First-principles data

compound, space group, system, method, net moment [μB per atom], lab value
Au2Ir15Gd2, R-3m, -, PBE+U, 0.73, -
MnPbCl6, R3, -, LDA, 0.38, -
Fe2GeSi, P-6m2, +1% (0001) biaxial strain, GGA-PBE, 0.56, "unstrained FeSi0.5Ge0.5 (alloy, P213): saturation moment per atom = 0.1 μB (polycrystal, spontaneous moment)"
beta-cobalt metal, -, "AFM, alternating (001) planes", WC, 0.00, "Co (close-packed cubic, Fm-3m): saturation moment per atom = 1.7 μB"
KNaFe4As4, Cmmm, spins ferromagnetic, GGA-PBE, 0.32, -
ZrCoLa2O6, P4/mmm, -, GGA-PBEsol, 0.04, -
MoVSe2Te2, P3m1, -, PBE+D3(BJ), 0.13, -
Fe3Ge, Pm-3m, -, GGA-PBEsol, 1.56, "saturation moment per atom = 1.65 μB (cubic L1_2 (ε1), 0 K)"